Calculated properties

We ran HSE06-D3(BJ)//r2SCAN+rVV10 with a CCSD(T) cluster correction on the etch step (*O)3Si(OH) + HF(g) + H2O(g) → (*O)2SiF(OH) + *OH + H2O(g) (HF breaking the Si-O back bond, with H2O as the proton's relay) on amorphous SiO2 terminated by -OSi(CH₃)₃ at 2.1 nm⁻² and -OH at 2.1 nm⁻² (scission of the 1.61 Å bond at the Si with starting Si-O bonds of 1.60, 1.61, 1.62 and 1.65 Å, in-plane cell area 1.45 nm²) (remark: not checked against measurements; one patch of a glass that a learned potential made; one site of one small amorphous model; the product is barely a minimum) and found that its reaction energy before product desorption (relative to isolated reactants) is 0.50 eV.
We ran LAK on r2SCAN geometries on an O atom (bonded to 1 In and 3 Zn; 3.23 Å from the defect) at an O vacancy with one H 2.3 Å away (charge -1; as H on metal; the missing O was bonded to 1 In and 3 Zn; the metals nearest to the vacant site are In at 1.9 Å, Zn at 2.0 Å, Zn at 2.2 Å, Zn at 2.2 Å and In at 3.0 Å) in amorphous In-Zn-O with In:Zn = 1:1 (remark: such values missed their lab check; a learned potential made the glass; it may ionize in a larger cell; metals trap two of the electrons, and in HSE06 such forms are almost never as stable as charge +1) and found that its ¹⁷O QCC (C_Q) is 2.38 MHz.